Computed values

SnRb2As2 (space group No. 72) / r2SCAN+rVV10 / vibrational free energy (50 K): 17 meV/atom / vibrational free energy (100 K): 9 meV/atom / vibrational free energy (200 K): -23 meV/atom / vibrational free energy (298 K): -66 meV/atom / vibrational free energy (600 K): -243 meV/atom / vibrational free energy (1000 K): -538 meV/atom